Simulation summary

When La₂Mn₃IrSi₄ [P4̄m2] is calculated with r2SCAN meta-GGA, the mean Bader charge (La) is 1.50 e, the mean Bader charge (Mn) is 0.43 e, the mean Bader charge (Ir) is -1.64 e and the mean Bader charge (Si) is -0.66 e.